Relaxed structures from a DFT study of an adatom of In on free-standing monolayer GaS

They can include metastable forms and reference structures, such as a clean host or a free molecule. Learned potentials proposed many of the starting structures, and made any amorphous part.

A slab (Ga72InS72, net moment 1 μB), relaxed in HSE06:
145
Lattice="21.5908 0 0 -10.7954 18.6982 0 0 0 21" pbc="T T F"
S 7.136 14.526 7.013
S 10.862 14.526 7.003
S 0.001 2.04 7.142
S 18 2.037 7.141
S 3.604 2.076 7.118
S 7.201 2.077 7.12
S 10.802 2.076 7.122
S 14.399 2.073 7.125
S -1.796 5.192 7.1
S 1.798 5.18 7.117
S 5.4 5.19 7.113
S 9 5.191 7.11
S 12.6 5.189 7.115
S 16.201 5.177 7.123
S -3.595 8.303 7.112
S 0.001 8.303 7.112
S 3.595 8.3 7.104
S 7.198 8.307 7.097
S 10.801 8.307 7.098
S 14.403 8.3 7.106
S -5.388 11.421 7.104
S -1.797 11.423 7.112
S 1.794 11.421 7.107
S 5.387 11.413 7.092
S 8.998 11.43 7.081
S 12.609 11.415 7.09
S -7.176 14.541 7.105
S -3.591 14.543 7.114
S -0.002 14.543 7.115
S 3.584 14.54 7.11
S 9.002 17.585 7.096
S -8.996 17.663 7.131
S -5.395 17.661 7.12
S -1.795 17.66 7.123
S 1.805 17.66 7.124
S 5.405 17.659 7.133
Ga -1.797 3.113 8.147
Ga 7.2 12.486 8.139
Ga 10.797 12.491 8.136
Ga 8.999 15.423 8.128
Ga 3.601 -0.001 8.186
Ga 7.2 -0.001 8.186
Ga 10.801 -0.002 8.188
Ga 1.801 3.102 8.177
Ga 5.403 3.118 8.183
Ga 9.001 3.118 8.182
Ga 12.599 3.116 8.186
Ga 16.204 3.097 8.182
Ga -3.593 6.228 8.175
Ga 0.001 6.228 8.173
Ga 3.601 6.23 8.174
Ga 7.202 6.238 8.171
Ga 10.798 6.238 8.172
Ga 14.398 6.23 8.177
Ga -5.396 9.347 8.172
Ga -1.797 9.347 8.175
Ga 1.803 9.347 8.172
Ga 5.398 9.348 8.163
Ga 8.999 9.359 8.154
Ga 12.599 9.351 8.164
Ga -7.195 12.459 8.163
Ga -3.597 12.464 8.176
Ga 0.002 12.463 8.177
Ga 3.601 12.458 8.167
Ga -5.391 15.578 8.18
Ga -1.797 15.579 8.184
Ga 1.797 15.576 8.184
Ga 5.403 15.562 8.163
Ga 12.595 15.562 8.155
Ga 7.245 18.627 8.191
Ga 10.757 18.632 8.189
Ga 3.606 18.693 8.191
Ga 3.6 0.004 10.644
Ga 7.2 0 10.647
Ga 10.801 -0.001 10.649
Ga 14.403 -0.001 10.649
Ga 5.409 3.124 10.645
Ga 9.001 3.122 10.643
Ga 12.592 3.122 10.648
Ga 16.16 3.147 10.645
Ga -1.797 3.162 10.595
Ga 1.846 3.153 10.639
Ga -3.6 6.246 10.638
Ga 0.007 6.246 10.636
Ga 3.611 6.249 10.636
Ga 7.205 6.244 10.632
Ga 10.795 6.243 10.633
Ga 14.387 6.249 10.639
Ga -5.401 9.356 10.634
Ga -1.798 9.355 10.636
Ga 1.807 9.354 10.634
Ga 5.403 9.36 10.624
Ga 9 9.363 10.615
Ga 12.591 9.365 10.625
Ga -3.601 12.467 10.637
Ga 0.004 12.466 10.638
Ga 3.608 12.46 10.629
Ga 7.212 12.496 10.595
Ga 10.776 12.51 10.593
Ga 14.387 12.463 10.625
Ga -5.4 15.581 10.64
Ga -1.798 15.579 10.645
Ga 1.803 15.578 10.643
Ga 5.416 15.564 10.628
Ga 8.977 15.597 10.578
Ga 12.576 15.569 10.621
Ga 7.241 18.645 10.653
Ga 10.761 18.654 10.653
S 0.003 2.1 11.667
S 3.607 2.084 11.719
S 7.203 2.081 11.712
S 10.797 2.08 11.713
S 14.395 2.081 11.722
S 18.002 2.096 11.676
S -1.796 5.203 11.71
S 1.81 5.214 11.711
S 5.405 5.204 11.704
S 9 5.201 11.703
S 12.594 5.203 11.706
S 16.19 5.213 11.712
S -3.598 8.316 11.703
S 0.004 8.316 11.702
S 3.606 8.318 11.701
S 7.204 8.321 11.69
S 10.794 8.321 11.69
S 14.389 8.322 11.701
S -5.401 11.43 11.7
S -1.799 11.429 11.703
S 1.803 11.427 11.701
S 5.407 11.429 11.683
S 8.999 11.442 11.664
S 12.583 11.438 11.679
S -7.204 14.543 11.691
S -3.6 14.543 11.708
S 0.002 14.541 11.71
S 3.603 14.538 11.696
S 7.203 14.54 11.698
S 10.777 14.561 11.687
S -8.998 17.656 11.697
S -5.399 17.661 11.711
S -1.796 17.659 11.712
S 1.807 17.659 11.714
S 5.411 17.651 11.703
S 9.004 17.811 11.924
In 19.806 1.251 13.997

A slab (Ga72InS72, net moment 1 μB), relaxed in HSE06:
145
Lattice="21.5908 0 0 -10.7954 18.6982 0 0 0 21" pbc="T T F"
S 17.996 2.073 7.032
S -0.011 2.105 7.059
S 3.596 2.081 7.079
S 7.194 2.079 7.093
S 10.793 2.081 7.088
S 14.39 2.085 7.076
S -1.799 5.207 7.067
S 1.796 5.197 7.095
S 5.395 5.195 7.088
S 8.992 5.196 7.09
S 12.59 5.197 7.087
S 16.185 5.192 7.076
S -3.607 8.309 7.09
S -0.005 8.315 7.092
S 3.594 8.311 7.095
S 7.194 8.312 7.093
S 10.791 8.312 7.089
S 14.39 8.31 7.088
S -5.4 11.425 7.09
S -1.803 11.427 7.096
S 1.796 11.428 7.095
S 5.395 11.43 7.096
S 8.994 11.428 7.088
S 12.592 11.428 7.092
S -7.197 14.542 7.089
S -3.598 14.543 7.09
S -0.002 14.546 7.097
S 3.592 14.545 7.093
S 7.191 14.544 7.093
S 10.792 14.544 7.078
S -8.986 17.654 7.066
S -5.397 17.66 7.089
S -1.799 17.661 7.09
S 1.796 17.667 7.091
S 5.387 17.654 7.071
S 8.968 17.653 7.059
Ga 21.576 0.008 8.049
Ga 3.6 0.007 8.135
Ga 17.96 0.019 8.129
Ga 1.794 3.115 8.144
Ga 16.218 3.103 8.142
Ga 19.754 3.137 8.128
Ga 8.995 15.583 8.144
Ga 12.59 15.577 8.135
Ga 7.201 0 8.156
Ga 10.795 0.005 8.157
Ga 14.402 0.015 8.152
Ga 5.395 3.119 8.155
Ga 8.997 3.118 8.156
Ga 12.598 3.118 8.151
Ga -0.01 6.237 8.152
Ga 3.599 6.232 8.158
Ga 7.194 6.233 8.156
Ga 10.794 6.233 8.154
Ga 14.394 6.229 8.151
Ga 17.985 6.216 8.151
Ga -1.811 9.344 8.158
Ga 12.594 9.347 8.155
Ga 16.188 9.346 8.156
Ga 1.794 9.351 8.159
Ga 5.395 9.35 8.159
Ga 8.995 9.351 8.156
Ga -7.196 12.462 8.156
Ga -3.604 12.465 8.158
Ga -0.004 12.467 8.16
Ga 3.594 12.469 8.159
Ga 7.198 12.466 8.158
Ga 10.792 12.468 8.154
Ga -5.394 15.579 8.153
Ga -1.802 15.586 8.158
Ga 1.797 15.593 8.158
Ga 5.39 15.587 8.153
Ga 21.576 0.007 10.488
Ga 3.638 0.021 10.597
Ga 7.209 -0.001 10.616
Ga 10.798 0.005 10.619
Ga 14.405 0.018 10.608
Ga 17.952 0.02 10.588
Ga 1.821 3.116 10.607
Ga 5.409 3.116 10.617
Ga 9.003 3.117 10.616
Ga 12.599 3.118 10.614
Ga 16.217 3.105 10.592
Ga 19.749 3.144 10.584
Ga -0.009 6.233 10.613
Ga 3.601 6.229 10.618
Ga 7.197 6.232 10.618
Ga 10.795 6.233 10.615
Ga 14.394 6.228 10.614
Ga 17.984 6.213 10.606
Ga -1.811 9.341 10.619
Ga 1.794 9.349 10.621
Ga 5.397 9.35 10.62
Ga 8.997 9.35 10.618
Ga 12.597 9.343 10.615
Ga 16.19 9.344 10.618
Ga -7.19 12.455 10.616
Ga -3.602 12.463 10.62
Ga -0.003 12.466 10.62
Ga 3.596 12.469 10.621
Ga 7.202 12.466 10.618
Ga 10.801 12.457 10.615
Ga 12.597 15.537 10.598
Ga -5.388 15.576 10.611
Ga -1.799 15.585 10.62
Ga 1.8 15.595 10.619
Ga 5.393 15.588 10.614
Ga 9.007 15.564 10.606
S -9.017 17.672 11.614
S 0.008 2.038 11.659
S 3.603 2.074 11.69
S 7.204 2.077 11.683
S 10.798 2.083 11.684
S 14.397 2.089 11.68
S 18.002 2.071 11.681
S -1.803 5.192 11.682
S 1.793 5.185 11.678
S 5.397 5.19 11.687
S 8.995 5.195 11.684
S 12.591 5.196 11.68
S 16.185 5.186 11.679
S -3.607 8.302 11.682
S -0.006 8.307 11.683
S 3.595 8.307 11.685
S 7.196 8.311 11.684
S 10.794 8.311 11.683
S 14.39 8.305 11.683
S -5.398 11.422 11.688
S -1.802 11.423 11.683
S 1.798 11.427 11.687
S 5.399 11.431 11.684
S 9 11.429 11.686
S 12.598 11.422 11.683
S -7.194 14.541 11.68
S -3.599 14.543 11.686
S 0.001 14.546 11.683
S 3.598 14.549 11.684
S 10.801 14.542 11.689
S 7.202 14.553 11.679
S -5.395 17.658 11.68
S -1.795 17.662 11.688
S 1.802 17.671 11.682
S 5.397 17.664 11.681
S 9.033 17.675 11.661
In -10.597 18.626 13.968

A slab (Ga72InS72, charge -1), relaxed in HSE06:
145
Lattice="21.5908 0 0 -10.7954 18.6982 0 0 0 21" pbc="T T F"
S 14.314 2.032 6.946
S 16.181 5.305 6.968
S 7.184 2.078 7.129
S 10.775 2.077 7.099
S 8.966 5.192 7.099
S 12.575 5.203 7.068
S -3.599 8.333 7.121
S 7.166 8.304 7.123
S 10.77 8.323 7.079
S 14.372 8.372 7.057
S -1.79 11.429 7.135
S 5.381 11.415 7.145
S 8.976 11.433 7.115
S -5.393 11.457 7.1
S 12.58 11.462 7.081
S 0.016 14.542 7.14
S 7.189 14.544 7.143
S -7.194 14.563 7.117
S -3.585 14.554 7.123
S 10.785 14.569 7.119
S 1.813 17.649 7.129
S -8.992 17.665 7.132
S -5.395 17.668 7.14
S -1.792 17.66 7.12
S 3.576 2.074 7.167
S 17.914 2.087 7.167
S -1.847 5.134 7.24
S 1.759 5.164 7.2
S 5.36 5.184 7.155
S -0.022 8.27 7.182
S 3.569 8.286 7.162
S 1.792 11.406 7.157
S 3.608 14.54 7.153
S -0.052 2.091 7.273
S 5.452 17.679 7.25
S 8.945 17.702 7.277
Ga 12.621 3.103 8.122
Ga 16.013 3.218 8.066
Ga 10.783 6.235 8.139
Ga 14.393 6.269 8.097
Ga 12.573 9.376 8.134
Ga 7.209 0.003 8.194
Ga 10.809 0.007 8.177
Ga 14.395 0.047 8.179
Ga 5.386 3.102 8.215
Ga 8.996 3.117 8.177
Ga 3.557 6.209 8.24
Ga 7.176 6.223 8.189
Ga 17.936 6.241 8.203
Ga -1.815 9.349 8.213
Ga 1.771 9.324 8.231
Ga 5.372 9.334 8.207
Ga 8.978 9.346 8.167
Ga -5.411 9.37 8.154
Ga -7.203 12.478 8.161
Ga -3.593 12.474 8.184
Ga 0.001 12.467 8.21
Ga 3.588 12.46 8.215
Ga 7.184 12.465 8.199
Ga 10.783 12.482 8.164
Ga -8.997 15.593 8.191
Ga -5.388 15.587 8.189
Ga -1.785 15.589 8.193
Ga 1.812 15.588 8.211
Ga 5.404 15.579 8.24
Ga 8.985 15.58 8.219
Ga -7.201 18.696 8.221
Ga 1.782 3.095 8.295
Ga -0.057 6.184 8.268
Ga -10.778 18.69 8.251
Ga 17.968 0.127 8.392
Ga 19.68 3.056 8.415
Ga 16.321 3.357 10.484
Ga 10.841 0.02 10.638
Ga 14.464 0.073 10.646
Ga 9.05 3.118 10.636
Ga 12.726 3.117 10.588
Ga 7.187 6.22 10.649
Ga 10.787 6.23 10.597
Ga 14.359 6.305 10.559
Ga 8.984 9.335 10.627
Ga 12.571 9.376 10.593
Ga 16.166 9.389 10.617
Ga 10.802 12.446 10.625
Ga -7.197 12.471 10.622
Ga -3.589 12.476 10.646
Ga -5.371 15.579 10.649
Ga 7.239 0.002 10.655
Ga 5.436 3.098 10.675
Ga 18.826 3.181 10.744
Ga -0.095 6.136 10.725
Ga 3.556 6.203 10.702
Ga 17.909 6.31 10.679
Ga 1.762 9.314 10.692
Ga 5.375 9.327 10.668
Ga -1.814 9.358 10.673
Ga 7.188 12.446 10.661
Ga 0.006 12.476 10.671
Ga 3.586 12.452 10.676
Ga 9.035 15.481 10.668
Ga -8.97 15.565 10.655
Ga -1.772 15.595 10.655
Ga 1.831 15.607 10.671
Ga 5.412 15.562 10.693
Ga -10.709 18.686 10.688
Ga -7.162 18.684 10.689
Ga 1.838 3.061 10.757
Ga 18.07 0.05 10.911
S 14.566 2.161 11.648
S 12.595 5.211 11.629
S 0.063 2.018 11.715
S 7.261 2.078 11.72
S 10.877 2.103 11.672
S 5.398 5.183 11.733
S 9.005 5.198 11.696
S 16.073 5.346 11.712
S -0.043 8.275 11.745
S 7.192 8.3 11.712
S 10.791 8.308 11.67
S -3.644 8.396 11.729
S 14.349 8.373 11.664
S -1.797 11.447 11.729
S 1.786 11.41 11.74
S 5.39 11.405 11.731
S 9.001 11.407 11.699
S 12.594 11.429 11.688
S -5.404 11.456 11.697
S -7.168 14.529 11.708
S 3.599 14.524 11.748
S 10.842 14.484 11.73
S -3.572 14.55 11.716
S 0.022 14.561 11.728
S 9.107 17.524 11.735
S -5.345 17.646 11.724
S -1.754 17.672 11.715
S 1.849 17.701 11.703
S 3.688 2.048 11.778
S -1.958 5.196 11.763
S 1.768 5.166 11.786
S 3.581 8.294 11.75
S 7.21 14.502 11.755
S -8.927 17.602 11.763
S 5.387 17.623 11.754
S 18.388 1.69 12.474
In 20.51 0.93 14.054

A slab (Ga72InS72, charge -1), relaxed in HSE06:
145
Lattice="21.5908 0 0 -10.7954 18.6982 0 0 0 21" pbc="T T F"
S 10.88 14.498 6.947
S 7.109 14.479 6.971
S 3.606 2.072 7.144
S 7.219 2.07 7.146
S -1.803 5.197 7.133
S 1.785 5.173 7.121
S 5.405 5.175 7.116
S 9.021 5.171 7.124
S -3.604 8.31 7.142
S -0.015 8.304 7.118
S 3.578 8.281 7.083
S 7.203 8.283 7.08
S 10.815 8.286 7.101
S 14.403 8.301 7.13
S -5.398 11.434 7.122
S -1.812 11.435 7.125
S 1.773 11.417 7.101
S 5.359 11.379 7.059
S 9.001 11.408 7.069
S 12.609 11.411 7.101
S 3.582 14.532 7.123
S -7.191 14.561 7.131
S -3.602 14.558 7.142
S -0.004 14.551 7.137
S 10.834 2.065 7.163
S 14.443 2.059 7.201
S 12.625 5.168 7.156
S 16.211 5.177 7.169
S 5.475 17.648 7.239
S 9.03 17.589 7.168
S -9.036 17.698 7.249
S -5.396 17.671 7.155
S -1.774 17.664 7.158
S 1.848 17.662 7.184
S -0.008 2.014 7.278
S 18.01 2.029 7.272
Ga 5.388 9.318 8.135
Ga 9.004 9.338 8.14
Ga 7.169 12.448 8.1
Ga 10.797 12.496 8.124
Ga 9.002 15.377 8.065
Ga 3.601 0.008 8.241
Ga 1.81 3.108 8.22
Ga 5.408 3.106 8.2
Ga 9.026 3.103 8.208
Ga 12.639 3.094 8.241
Ga -3.591 6.232 8.223
Ga -0.006 6.227 8.193
Ga 3.594 6.216 8.166
Ga 7.212 6.22 8.168
Ga 10.818 6.221 8.19
Ga 14.415 6.231 8.216
Ga 1.794 9.339 8.163
Ga 12.598 9.35 8.179
Ga -5.403 9.36 8.196
Ga -1.805 9.356 8.191
Ga 3.59 12.445 8.156
Ga -3.608 12.475 8.195
Ga -0.007 12.467 8.186
Ga 14.385 12.475 8.179
Ga 5.422 15.532 8.205
Ga -5.406 15.591 8.213
Ga -1.797 15.583 8.212
Ga 1.81 15.569 8.215
Ga 12.557 15.563 8.18
Ga -3.585 18.694 8.216
Ga 0.039 18.688 8.233
Ga -1.798 3.138 8.252
Ga 16.224 3.114 8.297
Ga 3.673 18.674 8.27
Ga 7.306 18.633 8.414
Ga 10.703 18.615 8.393
Ga 8.725 15.572 10.482
Ga 3.615 6.249 10.627
Ga 7.219 6.23 10.628
Ga 1.798 9.347 10.624
Ga 5.39 9.316 10.594
Ga 9.006 9.345 10.597
Ga 12.569 9.397 10.638
Ga 3.581 12.422 10.619
Ga 7.155 12.4 10.562
Ga -0.011 12.47 10.648
Ga 14.357 12.496 10.64
Ga 10.733 12.581 10.589
Ga 12.5 15.608 10.647
Ga 3.611 0.024 10.694
Ga 5.423 3.119 10.662
Ga 9.03 3.108 10.668
Ga 12.645 3.095 10.703
Ga -1.83 3.199 10.688
Ga 1.871 3.201 10.669
Ga 10.815 6.231 10.65
Ga -3.6 6.271 10.691
Ga 0.004 6.264 10.657
Ga 14.394 6.276 10.676
Ga -5.418 9.385 10.656
Ga -1.807 9.374 10.651
Ga -3.621 12.484 10.657
Ga 5.376 15.472 10.682
Ga -5.432 15.597 10.673
Ga -1.808 15.583 10.672
Ga 1.802 15.565 10.675
Ga 7.624 17.831 10.741
Ga -3.577 18.696 10.678
Ga 0.053 18.685 10.693
Ga 3.733 18.665 10.726
Ga 16.226 3.178 10.759
Ga 21.51 0.041 10.91
S 8.985 11.42 11.63
S 10.639 14.653 11.648
S 7.223 2.083 11.732
S 0.064 2.241 11.732
S 18.016 2.162 11.717
S 5.416 5.21 11.7
S 9.011 5.196 11.713
S 12.607 5.201 11.734
S 1.83 5.264 11.732
S 0.001 8.343 11.709
S 3.6 8.31 11.69
S 7.205 8.309 11.671
S 10.791 8.317 11.697
S -3.61 8.363 11.726
S 14.365 8.367 11.721
S -1.816 11.447 11.718
S 1.78 11.407 11.699
S 5.368 11.356 11.666
S -5.429 11.461 11.717
S 12.534 11.486 11.674
S 7.129 14.363 11.714
S -0.016 14.536 11.731
S 3.551 14.461 11.73
S -7.255 14.567 11.705
S -3.622 14.554 11.73
S 1.855 17.641 11.746
S -5.379 17.671 11.749
S -1.775 17.658 11.742
S 3.631 2.111 11.756
S 10.822 2.072 11.751
S 14.437 2.065 11.787
S -1.781 5.282 11.765
S 16.177 5.287 11.779
S 5.479 17.521 11.766
S -8.957 17.67 11.755
S 9.136 18.194 12.471
In 19.535 1.712 14.053

A slab (Ga72InS72, charge +1), relaxed in rev-vdW-DF2:
145
Lattice="21.6599 0 0 -10.83 18.7581 0 0 0 21" pbc="T T F"
S 0 2.114 7.023
S -9 17.701 7.025
S 9 17.701 7.025
S 3.62 2.09 7.064
S 7.225 2.086 7.083
S 10.83 2.085 7.085
S 14.436 2.086 7.083
S 18.041 2.09 7.066
S -1.808 5.22 7.078
S 1.809 5.22 7.077
S 5.419 5.214 7.083
S 9.027 5.212 7.086
S 12.634 5.212 7.086
S 16.242 5.214 7.085
S -3.611 8.339 7.087
S 0 8.34 7.084
S 3.611 8.339 7.086
S 7.221 8.337 7.086
S 10.831 8.335 7.086
S 14.44 8.337 7.087
S -5.414 11.461 7.087
S -1.805 11.463 7.087
S 1.805 11.463 7.087
S 5.414 11.461 7.085
S 9.025 11.458 7.084
S 12.637 11.458 7.085
S -7.213 14.581 7.077
S -3.607 14.587 7.084
S 0 14.589 7.086
S 3.607 14.588 7.083
S 7.214 14.581 7.075
S 10.831 14.578 7.066
S -5.405 17.714 7.076
S -1.802 17.716 7.085
S 1.803 17.716 7.085
S 5.405 17.714 7.075
Ga 0 0.001 8.011
Ga 3.619 0.002 8.134
Ga 18.041 0.002 8.134
Ga -1.811 3.132 8.135
Ga 1.811 3.133 8.134
Ga 9.023 15.622 8.134
Ga 12.638 15.623 8.135
Ga 7.229 0.003 8.173
Ga 10.83 0.002 8.178
Ga 14.431 0.003 8.173
Ga 5.427 3.133 8.168
Ga 9.03 3.13 8.177
Ga 12.631 3.13 8.178
Ga 16.234 3.133 8.17
Ga 0 6.261 8.169
Ga 3.618 6.259 8.174
Ga 7.226 6.255 8.178
Ga 10.83 6.253 8.179
Ga 14.435 6.255 8.179
Ga 18.043 6.259 8.176
Ga -1.806 9.381 8.179
Ga 1.806 9.381 8.178
Ga 5.417 9.378 8.179
Ga 9.026 9.373 8.179
Ga 12.635 9.373 8.179
Ga 16.243 9.378 8.181
Ga -3.608 12.503 8.179
Ga 0 12.505 8.179
Ga 3.609 12.503 8.177
Ga 7.219 12.496 8.174
Ga 10.83 12.491 8.17
Ga 14.442 12.496 8.176
Ga -5.408 15.628 8.168
Ga -1.802 15.631 8.177
Ga 1.803 15.631 8.177
Ga 5.409 15.628 8.166
Ga 0 0.001 10.448
Ga 3.65 0.024 10.598
Ga 7.231 0.004 10.635
Ga 10.83 0.002 10.639
Ga 14.429 0.004 10.634
Ga 18.009 0.025 10.598
Ga 1.847 3.149 10.597
Ga 5.439 3.14 10.631
Ga 9.032 3.131 10.639
Ga 12.629 3.13 10.639
Ga 16.221 3.14 10.633
Ga 19.813 3.149 10.599
Ga 0 6.258 10.629
Ga 3.62 6.26 10.636
Ga 7.227 6.256 10.639
Ga 10.83 6.253 10.641
Ga 14.433 6.256 10.64
Ga 18.04 6.259 10.637
Ga -1.805 9.38 10.64
Ga 1.806 9.38 10.639
Ga 5.417 9.378 10.64
Ga 9.026 9.371 10.64
Ga 12.634 9.371 10.641
Ga 16.243 9.377 10.642
Ga -3.609 12.504 10.64
Ga 0 12.505 10.64
Ga 3.61 12.504 10.638
Ga 7.219 12.494 10.635
Ga 10.83 12.477 10.633
Ga 14.441 12.493 10.637
Ga -5.411 15.629 10.628
Ga -1.803 15.632 10.638
Ga 1.804 15.632 10.638
Ga 5.411 15.629 10.626
Ga 9.026 15.583 10.598
Ga 12.634 15.583 10.599
S 0 2.048 11.641
S -9.057 17.734 11.641
S 9.057 17.733 11.64
S 3.613 2.086 11.716
S 7.223 2.085 11.732
S 10.83 2.084 11.735
S 14.438 2.085 11.732
S 18.047 2.085 11.718
S -1.803 5.2 11.722
S 1.804 5.2 11.721
S 5.418 5.212 11.732
S 9.026 5.211 11.735
S 12.634 5.21 11.736
S 16.243 5.211 11.734
S -3.609 8.335 11.735
S 0.001 8.331 11.732
S 3.61 8.335 11.734
S 7.22 8.336 11.736
S 10.83 8.336 11.736
S 14.44 8.336 11.737
S -5.416 11.464 11.735
S -1.805 11.463 11.734
S 1.806 11.463 11.733
S 5.416 11.464 11.734
S 9.025 11.46 11.733
S 12.635 11.46 11.734
S -7.228 14.596 11.722
S -3.615 14.593 11.73
S 0 14.591 11.733
S 3.616 14.593 11.729
S 7.228 14.595 11.721
S 10.83 14.585 11.718
S -5.424 17.72 11.721
S -1.806 17.716 11.733
S 1.807 17.716 11.733
S 5.424 17.719 11.72
In 0 0 13.977

A slab (Ga72InS72, net moment 1 μB), relaxed in rev-vdW-DF2:
145
Lattice="21.6599 0 0 -10.83 18.7581 0 0 0 21" pbc="T T F"
S 14.39 2.041 7
S 16.258 5.276 7
S -0.03 2.101 7.103
S 3.596 2.088 7.096
S 7.207 2.084 7.086
S 10.811 2.082 7.074
S 17.992 2.118 7.065
S -1.807 5.215 7.099
S 1.802 5.218 7.095
S 5.41 5.212 7.095
S 9.019 5.212 7.08
S 12.635 5.211 7.063
S -0.002 8.339 7.101
S 3.606 8.338 7.1
S 7.215 8.34 7.091
S 10.826 8.341 7.08
S -3.607 8.355 7.086
S 14.432 8.355 7.074
S -5.418 11.473 7.088
S -1.805 11.47 7.095
S 1.802 11.465 7.102
S 5.412 11.466 7.1
S 9.021 11.467 7.094
S 12.628 11.475 7.085
S -7.227 14.594 7.093
S -3.615 14.593 7.095
S -0.006 14.586 7.095
S 3.607 14.59 7.101
S 7.212 14.588 7.094
S 10.82 14.6 7.095
S -9.023 17.715 7.073
S -5.422 17.719 7.093
S -1.815 17.714 7.088
S 1.791 17.704 7.086
S 5.41 17.715 7.098
S 8.995 17.733 7.103
Ga -0.003 0.002 8.134
Ga 12.646 3.117 8.145
Ga 16.128 3.194 8.139
Ga 14.453 6.248 8.145
Ga 3.604 0.002 8.179
Ga 7.217 0.003 8.18
Ga 10.822 0.003 8.173
Ga 14.421 0.01 8.163
Ga 18.011 0.06 8.172
Ga 1.789 3.135 8.177
Ga 5.411 3.127 8.182
Ga 9.02 3.126 8.172
Ga 19.784 3.13 8.173
Ga 10.835 6.249 8.162
Ga -0.005 6.254 8.189
Ga 3.609 6.255 8.189
Ga 7.223 6.254 8.179
Ga 18.032 6.263 8.163
Ga -1.81 9.388 8.187
Ga 1.801 9.381 8.192
Ga 5.413 9.38 8.188
Ga 9.026 9.376 8.178
Ga 12.633 9.383 8.172
Ga 16.238 9.384 8.173
Ga -3.614 12.507 8.185
Ga -0.005 12.508 8.191
Ga 3.606 12.508 8.192
Ga 7.217 12.504 8.188
Ga 10.827 12.508 8.182
Ga 14.435 12.506 8.18
Ga -5.42 15.634 8.184
Ga -1.809 15.634 8.185
Ga 1.794 15.632 8.187
Ga 5.411 15.635 8.188
Ga 9.009 15.641 8.176
Ga 12.63 15.636 8.179
Ga 7.225 0.004 10.641
Ga 10.829 0.008 10.633
Ga 14.432 0.021 10.628
Ga 18.022 0.041 10.631
Ga 1.856 3.143 10.64
Ga 5.432 3.127 10.642
Ga 9.035 3.125 10.633
Ga 12.665 3.123 10.604
Ga 16.286 3.103 10.61
Ga 19.806 3.129 10.632
Ga -0.001 6.249 10.647
Ga 10.839 6.247 10.622
Ga 14.458 6.228 10.604
Ga 18.028 6.248 10.628
Ga 3.616 6.257 10.65
Ga 7.229 6.252 10.638
Ga -1.808 9.379 10.646
Ga 5.418 9.377 10.648
Ga 9.03 9.372 10.638
Ga 12.641 9.371 10.632
Ga 16.238 9.376 10.633
Ga -3.612 12.503 10.645
Ga 7.22 12.497 10.649
Ga 10.838 12.49 10.642
Ga 14.439 12.499 10.641
Ga -9.017 15.623 10.64
Ga -5.411 15.63 10.644
Ga -1.804 15.634 10.645
Ga 1.803 15.635 10.646
Ga 5.418 15.634 10.646
Ga 9.035 15.578 10.639
Ga -10.791 18.736 10.581
Ga -7.209 18.756 10.64
Ga 1.803 9.379 10.652
Ga -0.003 12.507 10.65
Ga 3.609 12.507 10.652
S 0.007 2.072 11.684
S 3.63 2.08 11.742
S 7.229 2.086 11.734
S 10.84 2.09 11.714
S 14.446 2.091 11.721
S -1.815 5.206 11.727
S 1.808 5.21 11.747
S 5.422 5.211 11.734
S 9.034 5.211 11.723
S 12.645 5.205 11.699
S 16.242 5.201 11.721
S -3.616 8.334 11.725
S -0.002 8.331 11.741
S 3.611 8.338 11.743
S 7.224 8.334 11.735
S 10.834 8.329 11.722
S 14.439 8.325 11.714
S -5.418 11.46 11.732
S -1.808 11.463 11.741
S 1.803 11.464 11.743
S 5.415 11.462 11.743
S 9.028 11.457 11.734
S 12.638 11.455 11.734
S -7.219 14.587 11.734
S -3.609 14.589 11.736
S -0.002 14.592 11.741
S 3.614 14.594 11.741
S 7.222 14.587 11.746
S 10.844 14.575 11.741
S -9.025 17.716 11.736
S -5.413 17.716 11.734
S -1.803 17.72 11.732
S 1.804 17.722 11.725
S 5.414 17.727 11.726
S 9.038 17.715 11.683
S 18.162 2.019 11.894
In 20.118 0.884 14
